1. Hf(NMe2)4 adsorbed on a free monolayer of h-BN, adsorbed without dissociation, 0.74/nm²: r2SCAN+rVV10 closest-contact distance between adsorbate Hf and surface N atoms not bonded to each other 4.03 angstrom, largest Hf-N bond length change, adsorbed minus free molecule 0.012 angstrom